Calculated properties

compound & system & functional & remark & Rice-Wang ΔW_sep per solute, most favorable free-surface site on either side of the fracture (< 0 embrittling) [eV] & change in ideal work of separation per area, solute in its most stable free-surface site on either side [J/m^2] \\
\hline
Pb at the Σ9 (221)[1-10] symmetric tilt grain boundary in fcc Al & one solute atom per 0.96 nm² & DFT-r2SCAN & only its sign was checked against measurements & -1.57 & -0.26 \\